First-principles data

trigonal ZnHg2Cu3 (P-3m1, #164)
functional: r²SCAN+SOC
volume per atom: 15 Å³ per atom